According to HSE06 (relaxed in HSE06) + transition-state theory with r2SCAN prefactors, interstitial H in amorphous InGaZnO4 of low density (5.53 g/cm³) (168-atom sample no. 7) (remark: a learned potential made the glass; the activation energy is too high, to judge by measurements) has a log10 of the defect diffusion coefficient in cm²/s for charge state +1 at 100 °C of -17.0, a log10 of the defect diffusion coefficient in cm²/s for charge state +1 at 200 °C of -13.7, a log10 of the defect diffusion coefficient in cm²/s for charge state +1 at 300 °C of -11.5 and a log10 of the defect diffusion coefficient in cm²/s for charge state +1 at 400 °C of -10.0.